First-principles data

compound & symmetry & case & method & remark & result \\
\hline
CoRh2Se4 & C2/m & +5.4% shear strain between [001] and [010] & SevenNet-0 (machine-learned potential) & - & energy relative to the unstrained cell 4.342 meV/atom; shear stress 1.429 GPa \\
N-diniobium pentoxide & - & +2% biaxial strain in the (001) plane, other dimensions held & CHGNet 0.3.0 (machine-learned potential) & - & energy relative to the unstrained cell 12.63 meV/atom; mean in-plane stress, positive in tension 6.565 GPa \\
monoclinic Ge₇Si & Cm & +2.25% uniaxial strain along [100] & DFT (r2SCAN) & - & energy relative to the unstrained cell 5.198 meV/atom; uniaxial stress, positive in tension 3.494 GPa \\
monoclinic Ge₆Se₅Te & C2/m & +1% uniaxial strain along [010] & DFT-PBEsol & - & energy relative to the unstrained cell 0.548 meV/atom; uniaxial stress, positive in tension 0.873 GPa \\
triclinic C₄H₅BrClN₃ & P-1 & +3% biaxial strain in the (001) plane & r2SCAN+rVV10 & - & energy relative to the unstrained cell 1.342 meV/atom; mean in-plane stress, positive in tension 0.519 GPa \\
tetragonal intermetallic CrRh₄ & I4/m & -1% biaxial strain in the (001) plane & MACE-MPA-0 (machine-learned potential) & - & energy relative to the unstrained cell 3.549 meV/atom; mean in-plane stress, positive in tension -4.189 GPa \\
tetragonal intermetallic Pd₇Al & I4/mmm & -0.8% biaxial strain in the (001) plane & GFN1-xTB (tight binding) & - & energy relative to the unstrained cell 0.193 meV/atom; mean in-plane stress, positive in tension -0.839 GPa \\
orthorhombic K₂SiAsP & Ima2 & -0.8% uniaxial strain along [001] & DFT (r2SCAN) & - & energy relative to the unstrained cell 0.207 meV/atom; uniaxial stress, positive in tension -0.273 GPa \\
orthorhombic dilithium metasilicate & Cmc2₁ & +3.6% uniaxial strain along [010] & DFT-PBEsol & - & energy relative to the unstrained cell 3.907 meV/atom; uniaxial stress, positive in tension 3.837 GPa \\
rhombohedral calcium fluosilicate & R-3 & -2% uniaxial strain along [0001] & DFT (r2SCAN) & doubtful: the pseudopotential, basis or grid may have caused an error & energy relative to the unstrained cell 0.335 meV/atom \\
monoclinic Tl₅Br₄I & C2/m & +1.5% biaxial strain in the (001) plane & DFT-PBEsol & - & energy relative to the unstrained cell 1.144 meV/atom; mean in-plane stress, positive in tension 0.350 GPa \\
monoclinic intermetallic Ru₃CoCu₆Al₂ & Cm & +3% uniaxial strain along [010] & PET-OMat-S (machine-learned potential) & - & energy relative to the unstrained cell 1.137 meV/atom; uniaxial stress, positive in tension 1.342 GPa \\
perovskite potassium metatantalate & - & +0.5% biaxial strain in the (110) plane & DFT-PBEsol & - & energy relative to the unstrained cell 0.692 meV/atom; mean in-plane stress, positive in tension 1.988 GPa \\
hexagonal zinc polonide & P6₃mc & +3% biaxial strain in the (0001) plane, other dimensions held & SG4 & - & energy relative to the unstrained cell 14.84 meV/atom; mean in-plane stress, positive in tension 2.554 GPa \\
cubic palladium germanide Pd₇Ge & Fm-3m & +2.4% biaxial strain in the (001) plane & GFN1-xTB (tight binding) & - & energy relative to the unstrained cell 1.008 meV/atom; mean in-plane stress, positive in tension 0.938 GPa \\
trigonal hafnium zirconium vanadium nitride Hf₃Zr₂VN₆ & P3m1 & +2% biaxial strain in the (0001) plane, other dimensions held & MACE-MPA-0 (machine-learned potential) & - & energy relative to the unstrained cell 16.03 meV/atom; mean in-plane stress, positive in tension 10.97 GPa \\
monoclinic aluminum orthoniobate & C2/m & +1.5% uniaxial strain along [010] & PET-MAD-S 1.6+D3(BJ) (machine-learned potential) & - & energy relative to the unstrained cell 2.268 meV/atom; uniaxial stress, positive in tension 4.079 GPa \\
Pt3SSe5 & P31m & +1.5% uniaxial strain along [11-20], other dimensions held & HSE06+D3(BJ) & doubtful: it relaxed to a cell whose proportions differ from the given one's by over 8% & energy relative to the unstrained cell 2.952 meV/atom; uniaxial stress, positive in tension 3.390 GPa \\
L12 Pd3Sn & Pm-3m & +1.5% biaxial strain in the (111) plane & DFT (LDA) & - & energy relative to the unstrained cell 6.625 meV/atom; mean in-plane stress, positive in tension 4.433 GPa \\
tetragonal NpCuPO & P4/nmm & +2.4% uniaxial strain along [001] & PET-OMat-S (machine-learned potential) & - & energy relative to the unstrained cell 3.144 meV/atom; uniaxial stress, positive in tension 3.021 GPa \\
AgCuZnGeTe4 & I-4 & -1% biaxial strain in the (001) plane & SevenNet-0 (machine-learned potential) & - & energy relative to the unstrained cell 0.631 meV/atom; mean in-plane stress, positive in tension -0.334 GPa \\
C18H14N2S4 & P21/c & -0.5% biaxial strain in the (100) plane & r2SCAN+D4 & - & energy relative to the unstrained cell 0.037 meV/atom; mean in-plane stress, positive in tension -0.136 GPa \\
cubic Li₆PO₅Br & F-43m & +1.5% biaxial strain in the (001) plane, other dimensions held & DFT-PBEsol & - & energy relative to the unstrained cell 1.614 meV/atom; mean in-plane stress, positive in tension 2.062 GPa \\
cubic intermetallic SrPtPb & P2₁3 & -1.5% biaxial strain in the (001) plane & PET-OMAD-S (machine-learned potential) & - & energy relative to the unstrained cell 3.112 meV/atom; mean in-plane stress, positive in tension -1.146 GPa \\